DFT results

compound, symmetry, case, theory, remark, result
intermetallic Au3Zn(11-20), "P-6m2, #187", 4.4-Å-thick slab, HSE06, -, density of states within about 0.2 eV of the Fermi level 0.290 states/eV per atom
intermetallic Zr2ZnAl, -, "slab model of the (100) surface, thickness ≈ 11 Å, indexed as {110} in the underlying tetragonal cell, In substituted for the outermost Al", HSE12s, -, density of states within about 0.2 eV of the Fermi level 0.721 states/eV per atom
RhPdZnGa, P4mm, "(110) surface, 10.7 Å film", HSE06, -, density of states within about 0.2 eV of the Fermi level 0.267 states/eV per atom
CaZn2GaSi (calcium zinc gallium silicide), "I-4m2, #119", "(100)-oriented surface, 6.0-Å-thick slab", LDA, doubtful, density of states within about 0.2 eV of the Fermi level 0.415 states/eV per atom
TaMoO4, Cmmm, -, r2SCAN, -, density of states within about 0.2 eV of the Fermi level 0.574 states/eV per atom
Ti4Ru5Si, P4/mmm, -, r2SCAN, -, density of states within about 0.2 eV of the Fermi level 0.160 states/eV per atom
intermetallic IrCo(001), "I4_1/amd, #141", 3.7-Å-thick slab, HSE06, -, density of states within about 0.2 eV of the Fermi level 0.466 states/eV per atom; spin polarisation near the Fermi level -43.76 %; largest spin moment on one atom 2.225 μB
intermetallic Fe3Co2Ni(11-20), "P3m1, #156", 3.7-Å-thick slab, HISS, "not the ground state; doubtful: the cells may be in different spin or electronic states, so their differences needn't come from the stated change", density of states within about 0.2 eV of the Fermi level 0.102 states/eV per atom; spin polarisation near the Fermi level 90.81 %
intermetallic SrZrPd2(110), "P4/mmm, #123", 4.8-Å-thick slab, r2SCAN, doubtful, density of states within about 0.2 eV of the Fermi level 0.675 states/eV per atom
intermetallic Mn3Co2, -, "slab model of the (001) surface, ~9 Å thick ({11-21} of the parent hexagonal lattice), outermost Co replaced by Ir", PBEsol, doubtful, density of states within about 0.2 eV of the Fermi level 1.278 states/eV per atom; spin polarisation near the Fermi level 4.08 %; largest spin moment on one atom 2.992 μB
intermetallic TiPt4(100), "Imma, #74", 7.9-Å-thick slab, HSE06, -, density of states within about 0.2 eV of the Fermi level 0.494 states/eV per atom
Ta3MoGa2C2 (tantalum molybdenum gallium carbide), "P3m1, #156", -, PBEsol, -, density of states within about 0.2 eV of the Fermi level 0.428 states/eV per atom; shear modulus (Hill average) 114.8 GPa; Young's modulus (Hill average) 290.4 GPa; elastic constant C11 334.6 GPa; elastic constant C12 105.7 GPa; elastic constant C13 167.8 GPa
Ta3Te2 (tantalum telluride), "I4/mmm, #139", "two-dimensional crystal, 2-layer stack", rev-vdW-DF2, -, density of states within about 0.2 eV of the Fermi level 0.481 states/eV per atom
intermetallic ScRhCoIn(110), "F-43m, #216", 6.6-Å-thick slab, PBEsol, doubtful, density of states within about 0.2 eV of the Fermi level 0.636 states/eV per atom
La2Zn2In, P4/mbm, "(100) surface, 14.4 Å film", AM05, -, density of states within about 0.2 eV of the Fermi level 0.860 states/eV per atom
Nb4SbSe8(001), "F-43m, #216", 5.3-Å-thick slab, PBEsol, -, density of states within about 0.2 eV of the Fermi level 0.852 states/eV per atom
Fe3CoPtNi, P4mm, "(110) surface, 5.6 Å film", PBEsol, -, density of states within about 0.2 eV of the Fermi level 0.905 states/eV per atom; largest spin moment on one atom 3.040 μB
Cr2NbMoN4, P3m1, "(11-20) surface, 4.2 Å film", r2SCAN, -, density of states within about 0.2 eV of the Fermi level 0.702 states/eV per atom
ScFeSi (scandium iron silicide), -, "slab model of the (100) surface, around 10 Å in thickness, indices relative to the ordered structure's axes", SOGGA, -, density of states within about 0.2 eV of the Fermi level 0.796 states/eV per atom; spin polarisation near the Fermi level -40.87 %; largest spin moment on one atom 1.592 μB
TiV, P4/nmm, -, r²SCAN+D3(BJ), -, density of states within about 0.2 eV of the Fermi level 1.478 states/eV per atom; mean Fermi velocity 3.002 10⁵ m/s
intermetallic Y2Rh2Zn(010), "C2/c, #15", 5.3-Å-thick slab, SG4, -, density of states within about 0.2 eV of the Fermi level 0.628 states/eV per atom
intermetallic Ni8In(100), "I4/mmm, #139", 7.6-Å-thick slab, r2SCAN, -, density of states within about 0.2 eV of the Fermi level 1.172 states/eV per atom; spin polarisation near the Fermi level -68.67 %; largest spin moment on one atom 0.842 μB
intermetallic MgAu2Sn(110), "Fm-3m, #225", 4.8-Å-thick slab, r2SCAN, -, density of states within about 0.2 eV of the Fermi level 0.330 states/eV per atom
intermetallic MgIr2In(110), "Fm-3m, #225", 11.1-Å-thick slab, optB88-vdW, doubtful, density of states within about 0.2 eV of the Fermi level 0.493 states/eV per atom